Calculated properties

- fluorinated (010)-oriented beta-phase Ga2O3, fluorine areal density 11.6×10¹⁴ cm⁻², ligand transfer F* + AlH(CH3)2 → H* + AlF(CH3)2, which hands H to a top Ga atom (originally bonded to 3 F and 2 O), surface unit cell of 1.37 nm²: r2SCAN+rVV10 (remark: the surface is metastable, as it has a lower form) Bader atomic charge of the reacting gallium atom in the transition-state structure 1.83 e, Bader atomic charge of the reacting fluorine atom in the transition-state structure -0.77 e, Bader atomic charge of the reacting aluminum atom in the transition-state structure 2.42 e, Bader atomic charge of the reacting hydrogen atom in the transition-state structure -0.42 e
- OH-covered a-InGaZnO4 with 6.9 OH sites per nm², reaction O-GaCl2* + H2O → O-GaCl(OH)* + HCl (co-reactant's ligand exchange; following O-H* + GaCl3 → O-GaCl2* + HCl; the grafted Ga is bonded to one O and one OH of the surface), 1.16 nm² surface cell: r2SCAN+rVV10 (remark: one patch of a glass that a learned potential made; charges from the smooth valence density) net charge on the reacting Ga atom from Bader analysis of the transition state 1.84 e, net charge on the reacting Cl atom from Bader analysis of the transition state -0.60 e, net charge on the reacting O atom from Bader analysis of the transition state -1.23 e, net charge on the reacting H atom from Bader analysis of the transition state 0.50 e
- GaN(0001):H, reaction CH3(g) + H* → CH4(g) (abstraction by a radical) at a surface Ga atom, three out of four top-layer atoms carry H, 1.05 nm² simulation cell: r2SCAN+rVV10 q_B(reacting Ga, TS) 1.48 e, q_B(reacting H, TS) -0.16 e, q_B(reacting C, TS) -0.37 e
- hydroxylated α-cristobalite SiO2(101) with 4.9 single silanols per nm², reaction O-GaMe2* → O-Ga(CH2)* + CH4 (hydrogen transfer between ligands; following O-H* + GaMe3 → O-GaMe2* + CH4; the grafted Ga is bonded to one O and one OH of the surface), surface cell area 1.63 nm²: r2SCAN+rVV10 q_B(reacting Ga, TS) 1.58 e, q_B(reacting H, TS) 0.26 e
- clean In0.25Ga0.75N(10-10), reaction NH3(g) → NH2* + H* (dissociative adsorption; NH2 goes to the Ga atom and H to the N atom) at two bonded surface atoms (bare Ga and bare N), 1.39 nm² cell: r2SCAN+rVV10 (remark: one random arrangement of the alloy) q_B(reacting Ga, TS) 1.67 e, q_B(reacting H, TS) 0.49 e